{"formula": "L12 MnPt3", "sg": "Pm-3m, #221", "case": "calculated at 300 K", "xc": "r2SCAN", "100 × F_cubic/F_harmonic at classical thermal displacements": 15, "Γ_4ph as a percentage of Γ_total for heat-carrying phonons": 6, "coherences' conductivity κC as a percentage of total lattice thermal conductivity": 2}
{"formula": "1T-Se2Sn", "sg": "P-3m1, #164", "case": "calculated at 600 K", "xc": "r2SCAN+rVV10", "100 × F_cubic/F_harmonic at classical thermal displacements": 24, "Γ_4ph as a percentage of Γ_total for heat-carrying phonons": 9, "coherences' conductivity κC as a percentage of total lattice thermal conductivity": 3}
{"formula": "CrLaOS2", "sg": "Pnma, #62", "case": "calculated at 600 K", "xc": "r2SCAN", "100 × F_cubic/F_harmonic at classical thermal displacements": 20, "Γ_4ph as a percentage of Γ_total for heat-carrying phonons": 7, "coherences' conductivity κC as a percentage of total lattice thermal conductivity": 6}
{"formula": "La2O5Pd2", "sg": "P42/m, #84", "case": "calculated at 600 K", "xc": "r2SCAN", "100 × F_cubic/F_harmonic at classical thermal displacements": 23, "Γ_4ph as a percentage of Γ_total for heat-carrying phonons": 7, "coherences' conductivity κC as a percentage of total lattice thermal conductivity": 10}
{"formula": "ordered Sn0.5Ge0.5Se", "sg": "Pmn21, #31", "case": "calculated at 600 K", "xc": "r2SCAN+rVV10", "100 × F_cubic/F_harmonic at classical thermal displacements": 30, "Γ_4ph as a percentage of Γ_total for heat-carrying phonons": 23, "coherences' conductivity κC as a percentage of total lattice thermal conductivity": 10}
{"formula": "Ba2LaSbO6", "sg": "R-3", "case": "at 300 K", "xc": "r2SCAN", "100 × F_cubic/F_harmonic at classical thermal displacements": 15, "Γ_4ph as a percentage of Γ_total for heat-carrying phonons": 29, "coherences' conductivity κC as a percentage of total lattice thermal conductivity": 30}
{"formula": "fibrous red P", "sg": "P-1, #2", "case": "calculated at 600 K", "xc": "r2SCAN+rVV10", "100 × F_cubic/F_harmonic at classical thermal displacements": 20, "Γ_4ph as a percentage of Γ_total for heat-carrying phonons": 17, "coherences' conductivity κC as a percentage of total lattice thermal conductivity": 10}
{"formula": "AgGaSiSe4", "sg": "I-4", "case": "at 600 K", "xc": "r2SCAN+rVV10", "100 × F_cubic/F_harmonic at classical thermal displacements": 26, "Γ_4ph as a percentage of Γ_total for heat-carrying phonons": 23, "coherences' conductivity κC as a percentage of total lattice thermal conductivity": 11}
{"formula": "Sr2InGaO5", "sg": "Cmc21", "case": "at 300 K", "xc": "r2SCAN", "100 × F_cubic/F_harmonic at classical thermal displacements": 18, "Γ_4ph as a percentage of Γ_total for heat-carrying phonons": 8, "coherences' conductivity κC as a percentage of total lattice thermal conductivity": 7}
{"formula": "ordered Mg0.25Zn0.75S", "sg": "Pm, #6", "case": "calculated at 300 K", "xc": "r2SCAN", "100 × F_cubic/F_harmonic at classical thermal displacements": 21, "Γ_4ph as a percentage of Γ_total for heat-carrying phonons": 10, "coherences' conductivity κC as a percentage of total lattice thermal conductivity": 1}
{"formula": "GeS2Sr", "sg": "Pm, #6", "case": "calculated at 300 K", "xc": "r2SCAN", "100 × F_cubic/F_harmonic at classical thermal displacements": 20, "Γ_4ph as a percentage of Γ_total for heat-carrying phonons": 7, "coherences' conductivity κC as a percentage of total lattice thermal conductivity": 5}
{"formula": "Ag2ScAlSe4", "sg": "Pmn21", "case": "at 300 K", "xc": "r2SCAN+rVV10", "100 × F_cubic/F_harmonic at classical thermal displacements": 23, "Γ_4ph as a percentage of Γ_total for heat-carrying phonons": 31, "coherences' conductivity κC as a percentage of total lattice thermal conductivity": 38}
{"formula": "GaAl2As3", "sg": "Cc", "case": "at 600 K", "xc": "r2SCAN", "100 × F_cubic/F_harmonic at classical thermal displacements": 23, "Γ_4ph as a percentage of Γ_total for heat-carrying phonons": 17}
{"formula": "ordered RhTeI0.5Br0.5", "sg": "Cm, #8", "case": "calculated at 600 K", "xc": "r2SCAN+rVV10", "100 × F_cubic/F_harmonic at classical thermal displacements": 24, "Γ_4ph as a percentage of Γ_total for heat-carrying phonons": 8, "coherences' conductivity κC as a percentage of total lattice thermal conductivity": 3}
{"formula": "BaEr2Se4", "sg": "Pnma, #62", "case": "calculated at 600 K", "xc": "r2SCAN+rVV10", "100 × F_cubic/F_harmonic at classical thermal displacements": 26, "Γ_4ph as a percentage of Γ_total for heat-carrying phonons": 9, "coherences' conductivity κC as a percentage of total lattice thermal conductivity": 15}
{"formula": "GeS2", "sg": "I-42d", "case": "at 600 K", "xc": "r2SCAN", "100 × F_cubic/F_harmonic at classical thermal displacements": 23, "Γ_4ph as a percentage of Γ_total for heat-carrying phonons": 22, "coherences' conductivity κC as a percentage of total lattice thermal conductivity": 4}
{"formula": "CrHoO6Te", "sg": "P-31c, #163", "case": "calculated at 600 K", "xc": "r2SCAN+U", "100 × F_cubic/F_harmonic at classical thermal displacements": 19, "Γ_4ph as a percentage of Γ_total for heat-carrying phonons": 8, "coherences' conductivity κC as a percentage of total lattice thermal conductivity": 7}
{"formula": "CrCu2Se4", "sg": "I-42m, #121", "case": "calculated at 300 K", "xc": "r2SCAN+rVV10", "100 × F_cubic/F_harmonic at classical thermal displacements": 19, "Γ_4ph as a percentage of Γ_total for heat-carrying phonons": 11, "coherences' conductivity κC as a percentage of total lattice thermal conductivity": 2}
{"formula": "B2CdO5Sr", "sg": "C2/c, #15", "case": "calculated at 300 K", "xc": "r2SCAN", "100 × F_cubic/F_harmonic at classical thermal displacements": 14, "Γ_4ph as a percentage of Γ_total for heat-carrying phonons": 13, "coherences' conductivity κC as a percentage of total lattice thermal conductivity": 19}
{"formula": "Cr3Mg2S8V", "sg": "R-3m, #166", "case": "calculated at 600 K", "xc": "r2SCAN", "100 × F_cubic/F_harmonic at classical thermal displacements": 24, "Γ_4ph as a percentage of Γ_total for heat-carrying phonons": 9, "coherences' conductivity κC as a percentage of total lattice thermal conductivity": 12}
{"formula": "AsGePZn", "sg": "I212121, #24", "case": "calculated at 300 K", "xc": "r2SCAN", "100 × F_cubic/F_harmonic at classical thermal displacements": 16, "Γ_4ph as a percentage of Γ_total for heat-carrying phonons": 8, "coherences' conductivity κC as a percentage of total lattice thermal conductivity": 0.00}
{"formula": "Cu2NiS4Si", "sg": "Fmm2, #42", "case": "calculated at 600 K", "xc": "r2SCAN", "100 × F_cubic/F_harmonic at classical thermal displacements": 29, "Γ_4ph as a percentage of Γ_total for heat-carrying phonons": 20, "coherences' conductivity κC as a percentage of total lattice thermal conductivity": 6}
{"formula": "β-La2O6W", "case": "calculated at 300 K", "xc": "r2SCAN", "100 × F_cubic/F_harmonic at classical thermal displacements": 15, "Γ_4ph as a percentage of Γ_total for heat-carrying phonons": 15, "coherences' conductivity κC as a percentage of total lattice thermal conductivity": 70}
{"formula": "Ag3C2O6", "sg": "P-1, #2", "case": "calculated at 300 K", "xc": "r2SCAN+rVV10", "100 × F_cubic/F_harmonic at classical thermal displacements": 15, "Γ_4ph as a percentage of Γ_total for heat-carrying phonons": 28, "coherences' conductivity κC as a percentage of total lattice thermal conductivity": 23}